zinc blende AlAs (F-43m, no. 216), under uniaxial strain of -3% in the [111] direction, other dimensions fixed by GFN1-xTB (tight binding) → strain energy 7.543 meV/atom, uniaxial tensile stress (negative in compression) -3.751 GPa
AgCuPt (F-43m, no. 216) by DFT-PBEsol → bulk resistivity at room temperature 14 μΩ·cm